Compound; System; Functional; Remark; Result
bare Cu(111) surface; "reaction Ru(PhEt)(Et-chd) → Ru(Et-chd)* + PhEt* (Ru(PhEt)(Et-chd) = (1-ethyl-1,4-cyclohexadiene)(ethylbenzene)ruthenium) at a full inhibitor layer of acetylacetone (enol) (bound by Hacac → C5H7O2* + ½ H2; 2.7 per nm²), less one molecule per cell,, 1.48 nm² cell, gas at 10 Pa"; transition-state theory on rev-vdW-DF2//r²SCAN+rVV10; "not checked against measurements; from a constrained structure, not a true saddle; the inhibitors move aside, over an unknown barrier; with estimated vibrations"; "Arrhenius activation energy of the reaction from the adsorbed state (250 °C) 0.34 eV; log10 of the rate constant of the reaction from the adsorbed state in s⁻¹ (250 °C) 10.7; log10 of the reverse rate constant in s⁻¹ (250 °C) 10.7; log10 of the forward rate per site in s⁻¹, ignoring the reverse reaction (250 °C) 3.8"
a-InGaZnO4 with a surface OH coverage of 6.9 per nm²; reaction O-H* + Hf(NEtMe)4 → O-Hf(NEtMe)3* + HNEtMe (Hf(NEtMe)4 = tetrakis(ethylmethylamido)hafnium), 2.33 nm² cell, gas at 10 Pa; transition-state theory on r²SCAN+rVV10; "this method missed its lab check on sticking probabilities; includes a rearrangement of the surface; one patch of a glass that a learned potential made; other bonds change too; the adsorbed molecule has a nearly broken bond; the slab has a lower form"; "Arrhenius activation energy of the reaction from the adsorbed state (250 °C) 0.03 eV; log10 of the prefactor of the reaction from the adsorbed state in s⁻¹ (250 °C) 12.8; log10 of the rate constant of the reaction from the adsorbed state in s⁻¹ (250 °C) 12.5"
bare Ru(0001) surface; "reaction CH3O3S* + H2O → MeSO3H + OH* at a full inhibitor layer of methanesulfonic acid (bound by MeSO3H → CH3SO3* + ½ H2; 5.7 per nm²), 1.57 nm² cell, gas at 10 Pa"; transition-state theory on optB88-vdW//r²SCAN+rVV10; "r2SCAN+rVV10 missed its lab check on layers' densities and losses; the reference surface relaxed to a lower form; the top comes before the co-reactant splits"; "Arrhenius activation energy of the reaction from the adsorbed state (250 °C) 2.54 eV; log10 of the rate constant of the reaction from the adsorbed state in s⁻¹ (250 °C) -13.7; log10 of the reverse rate constant in s⁻¹ (250 °C) -9.0; log10 of the reaction probability per collision (250 °C) -24.5"
OH-covered m-HfO2(-111) (terminal hydroxyls: 2.3 nm⁻², bridging hydroxyls: 2.3 nm⁻²); "reaction Ru(dmbd)(CO)3 → RuC9H10O3* (in which the surface's O-H bond parts; Ru(dmbd)(CO)3 = tricarbonyl(2,3-dimethylbutadiene)ruthenium), 1.31 nm² cell, gas at 10 Pa"; transition-state theory on HSE06-D3(BJ)//r²SCAN+rVV10; r2SCAN+rVV10 missed its lab check on sticking probabilities; "Arrhenius activation energy of the reaction from the adsorbed state (250 °C) 0.84 eV; log10 of the rate constant of the reaction from the adsorbed state in s⁻¹ (250 °C) 3.7; log10 of the reverse rate constant in s⁻¹ (250 °C) 5.9; log10 of the forward rate per site in s⁻¹, ignoring the reverse reaction (250 °C) -1.3"
a-SiO2 with a surface OH coverage of 4.1 per nm²; "reaction O-H* + Ru(acac)2(CO)2 → O-Ru(acac)(CO)2* + Hacac (Ru(acac)2(CO)2 = bis(acetylacetonato)dicarbonylruthenium) at a full inhibitor layer of (dimethylamino)trimethylsilane (bound by SiMe3(NMe2) + H* → SiC3H9* + C2H7N; 2.8 per nm²), less one molecule per cell,, 1.45 nm² cell, gas at 10 Pa"; transition-state theory on r²SCAN+rVV10; "not checked against measurements; crowded by its periodic images; from a constrained structure, not a true saddle; one patch of a glass that a learned potential made; the slab has a lower form; the top may be a constrained point on the way into the layer; with estimated vibrations"; "Arrhenius activation energy of the reaction from the adsorbed state (250 °C) 0.93 eV; log10 of the prefactor of the reaction from the adsorbed state in s⁻¹ (250 °C) 11.1; log10 of the rate constant of the reaction from the adsorbed state in s⁻¹ (250 °C) 2.1"
(2×1)-O/W(110) with 1/2 ML of O at 3-fold sites; "reaction Ru(EtCp)2 → C14H17Ru* + H* (by C-H scission, on the surface's metal atoms; Ru(EtCp)2 = bis(ethylcyclopentadienyl)ruthenium) at a full inhibitor layer of (dimethylamino)trimethylsilane (bound by SiMe3(NMe2) → SiC3H9* + C2H6N*; 1.2 per nm²), 1.70 nm² cell, gas at 10 Pa"; transition-state theory on rev-vdW-DF2//r²SCAN+rVV10; "not checked against measurements; with estimated vibrations"; "Arrhenius activation energy of the reaction from the adsorbed state (250 °C) 1.41 eV; log10 of the rate constant of the reaction from the adsorbed state in s⁻¹ (250 °C) -0.1; log10 of the reverse rate constant in s⁻¹ (250 °C) 6.8; log10 of the reaction probability per collision (250 °C) -10.4"
bare TiN(100); "reaction C4H7O* + H2 → butanal + H* at a full inhibitor layer of butanal (bound by butanal → C4H7O* + ½ H2; 5.6 per nm²), 1.78 nm² cell, gas at 10 Pa"; transition-state theory on r²SCAN+rVV10; this method missed its lab check on layers' densities and losses; "Arrhenius activation energy of the reaction from the adsorbed state (250 °C) 0.75 eV; log10 of the prefactor of the reaction from the adsorbed state in s⁻¹ (250 °C) 12.5; log10 of the rate constant of the reaction from the adsorbed state in s⁻¹ (250 °C) 5.3; log10 of the reverse rate constant in s⁻¹ (250 °C) 12.0; Arrhenius activation energy of desorption of the gaseous product (250 °C) 1.14 eV; log10 of the prefactor of desorption of the gaseous product in s⁻¹ (250 °C) 19.0"
Si(100)-(2×1), with one H on each dimer atom, carrying the product of Ru(PhEt)(Et-chd) → Ru(PhEt)* + Et-chd; reaction RuH(PhEt)* + H2 → RuH(H2)* + PhEt, 1.18 nm² cell, gas at 10 Pa; transition-state theory on rev-vdW-DF2//r²SCAN+rVV10; "not checked against measurements; a lower path may exist; the precursor's own reaction is doubtful; the products lie above the transition state"; "Arrhenius activation energy of the reaction from the adsorbed state (250 °C) 1.30 eV; log10 of the rate constant of the reaction from the adsorbed state in s⁻¹ (250 °C) -0.4; log10 of the reaction probability per collision (250 °C) -13.7"
amorphous Si3N4 with 4.3 NH2 and 4.3 NH per 100 Å² of surface; "reaction [C8H17O3P]H* + HfCl4 → [C8H17O3P]HfCl3* + HCl at a full inhibitor layer of octylphosphonic acid (bound by OctPO3H2 + NH2* → PC8H18O3* + NH3; 4.3 per nm²), less one molecule per cell,, 1.16 nm² cell, gas at 10 Pa"; transition-state theory on r²SCAN+rVV10; "not checked against measurements; from a constrained structure, not a true saddle; its edge-sharing tetrahedra may be unusually reactive; one patch of a glass that a learned potential made; the reference layer relaxed to a lower form; the slab has a lower form; the top may be a constrained point on the way into the layer; with estimated vibrations"; "Arrhenius activation energy of the reaction from the adsorbed state (250 °C) 0.23 eV; log10 of the prefactor of the reaction from the adsorbed state in s⁻¹ (250 °C) 12.1; log10 of the rate constant of the reaction from the adsorbed state in s⁻¹ (250 °C) 9.8; log10 of the reaction probability per collision (250 °C) -4.2"
hydroxylated hexagonal La2O3(0001), with 10.0 OH per nm²; "reaction [C6H5N]H* + Hf(NMe2)4 → [C6H5N]Hf(NMe2)3* + HNMe2 (Hf(NMe2)4 = tetrakis(dimethylamido)hafnium) at a full inhibitor layer of aniline (bound by aniline + OH* → C6H6N* + H2O; 3.3 per nm²), less one molecule per cell,, 1.20 nm² cell, gas at 10 Pa"; transition-state theory on ωB97M-V//r²SCAN+rVV10; "not checked against measurements; the slab has a lower form; the surface has many forms, and lower ones may exist; with estimated vibrations"; "Arrhenius activation energy of the reaction from the adsorbed state (250 °C) 1.27 eV; log10 of the rate constant of the reaction from the adsorbed state in s⁻¹ (250 °C) -1.6; log10 of the reverse rate constant in s⁻¹ (250 °C) 12.4; log10 of the reaction probability per collision (250 °C) -11.7"
bare a-Al2O3; reaction Ru(PhEt)(Et-chd) → Ru(PhEt)* + Et-chd (Ru(PhEt)(Et-chd) = (1-ethyl-1,4-cyclohexadiene)(ethylbenzene)ruthenium), 1.11 nm² cell, gas at 10 Pa; transition-state theory on r²SCAN+rVV10; "this method missed its lab check on sticking probabilities; a higher saddle may lie on the way; a lower path may exist; crowded by its periodic images; includes a rearrangement of the surface; one patch of a glass that a learned potential made; the saddle may be that of another motion"; "Arrhenius activation energy of the reaction from the adsorbed state (250 °C) 1.89 eV; log10 of the prefactor of the reaction from the adsorbed state in s⁻¹ (250 °C) 15.7; log10 of the rate constant of the reaction from the adsorbed state in s⁻¹ (250 °C) -2.5"
GaN(0001) with 3/4 ML OH and 1/4 ML H2O on the top-layer Ga atoms; reaction O-H* + Ru(tmm)(CO)3 → O-Ru(CO)3(tmm·H)* (Ru(tmm)(CO)3 = tricarbonyl(trimethylenemethane)ruthenium), 1.05 nm² cell, gas at 10 Pa; transition-state theory on rev-vdW-DF2//r²SCAN+rVV10; "this method missed its lab check on sticking probabilities; other bonds change too; the polar slab has an unscreened field; the slab has a lower form; with estimated vibrations"; "Arrhenius activation energy of the reaction from the adsorbed state (250 °C) 1.27 eV; log10 of the rate constant of the reaction from the adsorbed state in s⁻¹ (250 °C) -0.2; log10 of the forward rate per site in s⁻¹, ignoring the reverse reaction (250 °C) -10.1"